Computed values

one Ta adatom on strained Cu(100) (ε_xx = ε_yy = +3%) | transition-state theory on PBEsol with r²SCAN+rVV10's prefactor (remark: not checked against measurements; the adatom is metastable, as it's lower once it enters or rearranges the surface; functionals disagree on its spin) | adatom hop rate per path along the easy diffusion direction at 25 °C 0.031 s⁻¹ | adatom hop rate per path along the easy diffusion direction at 100 °C 19 s⁻¹ | adatom hop rate per path along the easy diffusion direction at 250 °C 29000 s⁻¹ | adatom hop rate per path along the easy diffusion direction at 400 °C 1.7e+06 s⁻¹
a single Ag adatom on W(110) under 1.5% of biaxial tension | transition-state theory on RPBE (remark: not checked against measurements; the prefactor is assumed, and may be tenfold off) | adatom hop rate per path along the easy diffusion direction at 25 °C 1.1e+10 s⁻¹ | adatom hop rate per path along the easy diffusion direction at 100 °C 4.9e+10 s⁻¹ | adatom hop rate per path along the easy diffusion direction at 250 °C 2.9e+11 s⁻¹